Task: estimate the SCAN+rVV10 result for an antimony-for-germanium substitution (SbGe) in Pt2Ge (space group I4/mmm, tetragonal) (1 out of 8) (remark: doubtful: it includes the strain energy of another functional's geometry).
Answer: substitution energy 0.8 eV